At the r2SCAN+rVV10 level, the surface of amorphous Al2O3, initially clean, on which O atoms at an areal density of 5.4 nm⁻² have each been replaced with 2 Cl (1.11 nm² cell) (remark: a rebuilt layer, which a real surface needn't reach; from a provisional projection; one patch of a glass that a learned potential made) shows a mean ICOHP of the intact back bonds to O before the modification (lifted surface Al bonded to 3 Cl of the added atoms) of -6.84 eV and a mean ICOHP of the intact back bonds to O after the modification (lifted surface Al bonded to 3 Cl of the added atoms) of -5.08 eV.